We ran r2SCAN meta-GGA on the (0001) surface of Nb2Zn3Al [R-3m] (ending in Nb over Al) and found that its vacuum work function is 4.09 eV.
When a (001) slab of RhNb [No. 51] (Rh-terminated, with 2 Nb beneath) is calculated with r2SCAN meta-GGA, the vacuum work function is 4.52 eV.